DFT results

- AlLi2Ti [Fm-3m, no. 225]: PBEsol density of states within about 0.2 eV of the Fermi level 0.568 states/eV per atom, mean Fermi velocity 3.418 10⁵ m/s, shear modulus (Hill average) 49.27 GPa, Young's modulus (Hill average) 116.8 GPa, elastic constant C11 95.69 GPa, elastic constant C12 44.92 GPa
- ReS4Sn, 2D sheet: PBE density of states within about 0.2 eV of the Fermi level 0.169 states/eV per atom
- O3-type NaS2V, same cell size and shape as NaCrS2: PBEsol density of states within about 0.2 eV of the Fermi level 1.039 states/eV per atom, mean Fermi velocity 0.840 10⁵ m/s, spin polarisation near the Fermi level 99.39 %, largest spin moment on one atom 1.833 μB
- TaSe2 [P63/mmc]: rev-vdW-DF2 density of states within about 0.2 eV of the Fermi level 0.815 states/eV per atom
- LaNbS4 [Cm, no. 8], under 2 GPa pressure: PBE density of states within about 0.2 eV of the Fermi level 0.521 states/eV per atom
- HfMoSi4 [F222, no. 22]: rev-vdW-DF2 density of states within about 0.2 eV of the Fermi level 0.307 states/eV per atom
- NbMo3 [R-3m]: PBEsol density of states within about 0.2 eV of the Fermi level 0.493 states/eV per atom, mean Fermi velocity 7.477 10⁵ m/s
- rhombohedral Sb [R-3m], +1.2% biaxial strain in the (0001) plane: PBEsol (remark: doubtful: the k-mesh, or the interpolation on it, may be too coarse) density of states within about 0.2 eV of the Fermi level 0.081 states/eV per atom
- CdGeNi4 [P-6m2, no. 187]: PBE density of states within about 0.2 eV of the Fermi level 0.658 states/eV per atom
- body-centered cubic niobium: PBE density of states within about 0.2 eV of the Fermi level 1.535 states/eV per atom, mean Fermi velocity 5.535 10⁵ m/s
- AuIn4 [C2/m, no. 12]: PBEsol density of states within about 0.2 eV of the Fermi level 0.394 states/eV per atom
- NbWCN [Pmm2]: PBE density of states within about 0.2 eV of the Fermi level 0.122 states/eV per atom
- AlCu3In5 [P3m1, no. 156]: PBEsol density of states within about 0.2 eV of the Fermi level 0.331 states/eV per atom
- Au2BiInSb2 [R3m, no. 160]: revPBE density of states within about 0.2 eV of the Fermi level 0.448 states/eV per atom
- Fe3PbSn [R-3m, no. 166], under +1.8% shear between [0001] and [1-100]: PBE density of states within about 0.2 eV of the Fermi level 0.570 states/eV per atom, spin polarisation near the Fermi level -3.30 %, largest spin moment on one atom 2.240 μB, energy relative to the unstrained cell 0.808 meV/atom, shear stress 0.818 GPa
- AuGaBi2 [P4/mmm]: vdW-DF-cx (remark: doubtful) density of states within about 0.2 eV of the Fermi level 0.445 states/eV per atom, mean Fermi velocity 9.842 10⁵ m/s
- Ge2La2Mg [P4/mbm, no. 127], -2% axial strain in the [110] direction: PBEsol density of states within about 0.2 eV of the Fermi level 0.394 states/eV per atom, energy relative to the unstrained cell 3.487 meV/atom, uniaxial stress, positive in tension -2.076 GPa
- TiSeTe [P-6m2], +3% biaxial strain in the (0001) plane: rev-vdW-DF2 density of states within about 0.2 eV of the Fermi level 0.607 states/eV per atom, energy relative to the unstrained cell 12.53 meV/atom, mean in-plane stress, positive in tension 2.800 GPa
- B20 nickel monosilicide: PBEsol density of states within about 0.2 eV of the Fermi level 0.328 states/eV per atom
- BaIn6Zr [P4/mmm, no. 123], +2% axial strain in the [001] direction: PBE density of states within about 0.2 eV of the Fermi level 0.470 states/eV per atom
- simple cubic Bi [Pm-3m]: WC density of states within about 0.2 eV of the Fermi level 0.551 states/eV per atom, mean Fermi velocity 16.96 10⁵ m/s
- Al2Nb [I4/mmm, no. 139]: PBE density of states within about 0.2 eV of the Fermi level 0.767 states/eV per atom, mean Fermi velocity 4.189 10⁵ m/s
- Ag3Cd [Pnnm, no. 58], (100) biaxial strain, ε = +1%: PBEsol density of states within about 0.2 eV of the Fermi level 0.274 states/eV per atom, energy relative to the unstrained cell 1.535 meV/atom, mean in-plane stress, positive in tension 1.514 GPa
- NbNiSi [F-43m, no. 216], same cell size and shape as MoNiSi: PBE density of states within about 0.2 eV of the Fermi level 0.911 states/eV per atom, mean Fermi velocity 3.184 10⁵ m/s, largest spin moment on one atom 0.000 μB